Calculated properties

[DFT-r2SCAN] Ru2GeP (space group P21/c, no. 14): formation energy = -0.48 eV per atom
[DFT-r2SCAN] cobalt(II) tantalate (CoTa2O6) (space group P42/mnm, no. 136): formation energy = -2.69 eV per atom
[r²SCAN+rVV10] BaSr3O4 (space group Pm-3m, no. 221): formation energy = -2.95 eV per atom
[DFT-r2SCAN] CaFeOSe (space group Pnma, no. 62): formation energy = -1.83 eV per atom